formula; method; remark; optical relative permittivity ε_opt; static permittivity ε_s
amorphous ZnGa2O4; r2SCAN+rVV10; a learned potential made the glass; 3.69; 11.7